Compound; Symmetry; System; Functional; Remark; Electron effective mass m* [m_e]; experiment
rhombohedral S8 Sn3 Zr1; R-3m; -; PBE; -; 0.48; -
delafossite CuAlO2; R-3m; -; SCAN; -; 0.72; -
trigonal ordered AlSe0.75S0.25; P3m1; -; PBEsol+D3; -; 0.70; -
YScTaNbO8; P2; -2.4% uniaxial strain along [001]; LAK; -; 2.16; -
In2GaAlO6; Cm; -; PBE; -; 0.21; -
monoclinic Bi2 Ge2 Se1 Te4; Cm; +3% (001) biaxial strain, out-of-plane dimension fixed; r2SCAN; doubtful: the k-points may have missed a band edge, or a crossing of bands; 0.19; -
tetragonal PbH2 (lead dihydride); P4_12_12; -; LDA; -; 0.42; -
orthorhombic Br3 Cu2 Tl1; Cmcm; at the lattice parameters of CsCu2Br3; AM05; -; 0.38; -
trigonal ordered In0.5Ga0.5S0.5Se0.5; P3m1; -3% biaxial strain parallel to (0001); GLLB-SC; doubtful; 0.18; -
trigonal Ga2 In1 O6 Y1; P-3m1; -; PBE; -; 0.28; -
orthorhombic Be3 O4 Zn1; Amm2; +1.5% [010] uniaxial strain; PBEsol; -; 0.45; -
4H-carbon; -; -; PBE; -; 0.52; C (diamond, Fd-3m): electron mass 0.386 m_e (single crystal, conductivity, time-resolved cyclotron resonance)
Ga3AlPAs3; Cm; -; GLLB-SC; -; 0.10; -
orthorhombic ZrSiO4 (zirconium orthosilicate); Cmmm; -; WC; -; 0.57; -
rhombohedral Ba1 Br6 Cs4; R-3c; +2.4% [11-20] uniaxial strain; PBE; -; 0.39; -
monoclinic ordered Ge0.5Si0.5O2; Cc; -0.8% biaxial strain parallel to (001); revPBE; -; 0.74; -
monoclinic ordered In0.2Ga0.6Al0.2P0.2As0.8; Cm; -; PBEsol; -; 0.05; -
Y2In3AlN6; Cm; on the lattice of Y2Sc3AlN6; PBEsol; -; 0.12; -
monoclinic ordered WSe0.75Te1.25; Pm; -; rev-vdW-DF2; doubtful; 0.45; -
tetragonal KHF2 (potassium hydrogen difluoride); I4/mcm; -0.75% [100] uniaxial strain; r2SCAN; -; 0.57; -
hexagonal Na1 Nb1 S2; P6_3/mmc; -; r2SCAN; -; 0.61; -
trigonal ordered Mg0.5Zn0.5O; P3m1; +1.6% [0001] uniaxial strain; PBE+D3; -; 0.26; -
orthorhombic ordered PbZr0.5Ti0.5O3; Imm2; -; PBEsol; -; 0.81; -
Sc2InAlN4; P4/mmm; -; PBE; -; 0.29; -
trigonal ordered Al0.5Ga0.5N; P3m1; -; SCAN; -; 0.24; -
orthorhombic Ba1 Hf1 O6 Pb1 Zr1; Pmmm; +2% [010] uniaxial strain; PBEsol; doubtful; 0.67; -
ordered Sn0.75Ge0.25S2; -; ultrathin sheet; PBEsol+D3(BJ); -; 0.38; -
monoclinic aluminium niobate; -; -0.5% [100] uniaxial strain; RPBE; doubtful; 1.39; -
trigonal ordered WSe1.75Te0.25; P3m1; -; GFN1-xTB (tight binding); -; 0.57; -
rhombohedral ordered Ge0.7Si0.3; R3m; -; PBEsol; -; 0.21; -
ZrGeO4; Pmn21; +3% biaxial strain in the (100) plane; MS2; -; 0.35; -
cubic RbCdF3 (rubidium cadmium trifluoride); Pm-3m; -; LAK; -; 0.44; -